DFT-PBEsol gives Cu2 Ge1 Hg1 Se2 Te2 [Fmm2] a DOS within ~0.2 eV of EF of 0.098 states/eV per atom, a polycrystalline shear modulus in the Voigt-Reuss-Hill approximation of 21.70 GPa, a VRH Young's modulus of 57.99 GPa, a νH of 0.336, a polycrystalline longitudinal sound velocity of 3.632 km/s and a vt (polycrystal) of 1.804 km/s.